With r2SCAN+rVV10, we obtain for Ag2AuAsSe4 [I-4] an electrons per atom (filled shells, As 4p) of 2.8, an electrons per atom (filled shells, Se 4p) of 4.6 and a band centre from the Fermi level (filled shells, Se 4p) of -3.47 eV.